Simulation summary

| crystal | space group | system | method | result |
|---|---|---|---|---|
| SrRuCuZn | R3m, No. 160 | - | PBEsol | stiffness matrix element C33 102.7 GPa; stiffness matrix element C44 11.86 GPa; ν_VRH 0.308 |
| CaInI3 | R3m | - | PBEsol | stiffness matrix element C33 19.41 GPa; stiffness matrix element C44 9.50 GPa; ν_VRH 0.308; polycrystalline P-wave velocity 2.383 km s⁻¹; polycrystalline shear wave velocity 1.255 km s⁻¹; Debye temperature from elastic wave velocities 117.0 K |
| Sr2SeI2 | R-3m, No. 166 | constrained to the Sr2TeI2 lattice | LDA | stiffness matrix element C33 10.51 GPa; stiffness matrix element C44 5.02 GPa; ν_VRH 0.192 |
| Lu4Co2NiZn | R-3m, No. 166 | - | HSE06 | stiffness matrix element C33 167.2 GPa; stiffness matrix element C44 42.96 GPa; ν_VRH 0.291; polycrystalline P-wave velocity 3.822 km s⁻¹; polycrystalline shear wave velocity 2.075 km s⁻¹; Debye temperature from elastic wave velocities 261.4 K |
| CaPtN | P4_2/mmc, No. 131 | constrained to the BaPtN lattice | r2SCAN | stiffness matrix element C33 55.85 GPa; stiffness matrix element C44 6.17 GPa; ν_VRH 0.326 |
| ZnInPTe | R3m | - | PBEsol | stiffness matrix element C33 108.3 GPa; stiffness matrix element C44 22.67 GPa; ν_VRH 0.297; polycrystalline P-wave velocity 4.236 km s⁻¹; polycrystalline shear wave velocity 2.277 km s⁻¹; Debye temperature from elastic wave velocities 253.9 K |
| CsIn4I5 | R-3m, No. 166 | - | PBEsol0 | stiffness matrix element C33 19.24 GPa; stiffness matrix element C44 12.71 GPa; ν_VRH 0.328; polycrystalline P-wave velocity 2.252 km s⁻¹; polycrystalline shear wave velocity 1.139 km s⁻¹; Debye temperature from elastic wave velocities 108.2 K |
| Mg3Ga2O6 | R3m, No. 160 | - | PBEsol | stiffness matrix element C33 244.8 GPa; stiffness matrix element C44 49.15 GPa; ν_VRH 0.358; polycrystalline P-wave velocity 7.148 km s⁻¹; polycrystalline shear wave velocity 3.366 km s⁻¹; Debye temperature from elastic wave velocities 505.2 K |
| CaGdPTe | R3m, No. 160 | - | r2SCAN | stiffness matrix element C33 98.71 GPa; stiffness matrix element C44 43.95 GPa; largest local spin magnetic moment μ_spin 7.037 μB; ν_VRH 0.223; polycrystalline P-wave velocity 4.557 km s⁻¹; polycrystalline shear wave velocity 2.721 km s⁻¹ |
| Pt4Cu3 | I4/mmm | - | r2SCAN | stiffness matrix element C33 240.9 GPa; stiffness matrix element C44 95.43 GPa; ν_VRH 0.356; polycrystalline P-wave velocity 4.327 km s⁻¹; polycrystalline shear wave velocity 2.046 km s⁻¹; Debye temperature from elastic wave velocities 286.5 K |
| La2ZrO2 | I4/mmm, No. 139 | - | HSE06 | stiffness matrix element C33 57.35 GPa; stiffness matrix element C44 14.85 GPa; ν_VRH 0.284; polycrystalline P-wave velocity 3.876 km s⁻¹; polycrystalline shear wave velocity 2.130 km s⁻¹; Debye temperature from elastic wave velocities 237.9 K |
| lutetium polonide (LuPo) | R-3m, No. 166 | - | PBEsol | stiffness matrix element C33 69.81 GPa; stiffness matrix element C44 41.30 GPa; highest Γ-point phonon frequency of the simulation cell 127.8 cm-1; ν_VRH 0.311; polycrystalline P-wave velocity 2.856 km s⁻¹; polycrystalline shear wave velocity 1.496 km s⁻¹ |
| BeCaO2 | I-42d, No. 122 | - | HSE06 | stiffness matrix element C33 125.4 GPa; stiffness matrix element C44 84.98 GPa; ν_VRH 0.344; polycrystalline P-wave velocity 7.753 km s⁻¹; polycrystalline shear wave velocity 3.783 km s⁻¹; Debye temperature from elastic wave velocities 584.1 K |
| BaCaAsH | P6_3mc, No. 186 | constrained to the BaCaPH lattice | r2SCAN | stiffness matrix element C33 38.90 GPa; stiffness matrix element C44 24.29 GPa; ν_VRH 0.307; polycrystalline P-wave velocity 4.021 km s⁻¹; polycrystalline shear wave velocity 2.121 km s⁻¹; Debye temperature from elastic wave velocities 235.7 K |
| Ti3Co2Al3 | P-62m, No. 189 | - | r2SCAN | stiffness matrix element C33 233.4 GPa; stiffness matrix element C44 90.62 GPa; ν_VRH 0.262; polycrystalline P-wave velocity 7.289 km s⁻¹; polycrystalline shear wave velocity 4.142 km s⁻¹; Debye temperature from elastic wave velocities 562.6 K |
| V5CrRu4 | P4/mmm | - | r2SCAN | stiffness matrix element C33 409.6 GPa; stiffness matrix element C44 100.1 GPa; ν_VRH 0.327; polycrystalline P-wave velocity 6.703 km s⁻¹; polycrystalline shear wave velocity 3.400 km s⁻¹; Debye temperature from elastic wave velocities 481.7 K |